Simulation summary

anatase (TiO2), Al(Ti)-V(O), charge +2, spin 1/2, about C1 symmetry, nucleus: O with 3 Ti at 1.93 to 1.99 Å, 2.71 Å from the atom with the most spin by HSE06 (remark: the defect's images may have set the spin's place) => p contribution to the site's PAW-sphere spin magnetisation 0.034 electrons
quartz (SiO2) (No. 154), As(Si)-O(i), charge 0, spin 1/2, about C1 symmetry, nucleus: O with 1 Si at 1.61 Å and 1 As at 1.75 Å, 2.4 Å from the atom with the most spin by HSE06 => p contribution to the site's PAW-sphere spin magnetisation 0.028 electrons
GaN, V(Ga)-H(i), charge 0, spin 1, about Cs symmetry, nucleus: N with 3 Ga at 1.88 to 1.89 Å, 3.41 Å from the atom with the most spin by HSE06 => p contribution to the site's PAW-sphere spin magnetisation 0.086 electrons
antiferrodistortive TiSrO3, Al(Ti), charge +1, spin 1, about C1 symmetry, nucleus: O with 1 Al at 1.94 Å, 1 Ti at 2.15 Å and 3 Sr at 2.75 to 2.82 Å, with the most spin, mean of 2 alike by HSE06 (remark: some of the distortion may be the host's own) => p contribution to the site's PAW-sphere spin magnetisation 0.589 electrons
α-Al2O3 (R-3c), interstitial Cu, charge 0, spin 1/2, about C1 symmetry, nucleus: O with 4 Al at 1.87 to 2.00 Å, 1.89 Å from the atom with the most spin by HSE06 (remark: this charge is never the stable one) => p contribution to the site's PAW-sphere spin magnetisation 0.009 electrons
monoclinic ZrO2 (No. 14), N(O)-V(O), charge 0, spin 1/2, on the O site with 4 Zr at a mean 2.21 Å and the O site with 3 Zr at a mean 2.09 Å, about C1 symmetry, nucleus: O with 3 Zr at 2.06 to 2.15 Å, 3.61 Å from the atom with the most spin by HSE06 => p contribution to the site's PAW-sphere spin magnetisation 0.012 electrons
ordered Hf0.5Zr0.5O2 (No. 7), Mg(Hf), polar orthorhombic phase, Hf and Zr in alternate (001) planes, charge -1, spin 1/2, about C1 symmetry, nucleus: O with 2 Zr at 2.05 to 2.14 Å and 1 Hf at 2.14 Å, 2.79 Å from the atom with the most spin by HSE06 => p contribution to the site's PAW-sphere spin magnetisation 0.019 electrons
beta-Si3N4, Si(i), charge -1, spin 1/2, about Cs symmetry, nucleus: N with 3 Si at 1.70 to 1.83 Å, 2.85 Å from the atom with the most spin, mean of 2 alike by HSE06 => p contribution to the site's PAW-sphere spin magnetisation 0.025 electrons
bixbyite In2O3 (No. 206), V(In), charge -2, spin 1/2, on the In site with 6 O at a mean 2.19 Å, about C1 symmetry, nucleus: O with 3 In at 2.20 to 2.28 Å, with the most spin by HSE06 (remark: this charge is never the stable one) => p contribution to the site's PAW-sphere spin magnetisation 0.687 electrons
baddeleyite-type HfO2, Co(Hf), charge 0, spin 5/2, about C1 symmetry, nucleus: O with 1 Co at 2.13 Å and 2 Hf at 2.22 to 2.25 Å, 2.13 Å from the atom with the most spin by HSE06 (remark: a lower, rearranged state exists) => p contribution to the site's PAW-sphere spin magnetisation 0.732 electrons
Si2N2O (No. 36), O(N), charge 0, spin 1/2, about C1 symmetry, nucleus: O with 2 Si at 1.62 Å, 3.48 Å from the atom with the most spin by HSE06 (remark: this charge is never the stable one) => p contribution to the site's PAW-sphere spin magnetisation 0.005 electrons
wurtzite ZnO (P63mc), N on O's site next to interstitial Zn, charge +2, spin 1/2, about C1 symmetry, nucleus: O with 4 Zn at 1.92 to 2.02 Å, 3.22 Å from the atom with the most spin by HSE06 => p contribution to the site's PAW-sphere spin magnetisation 0.037 electrons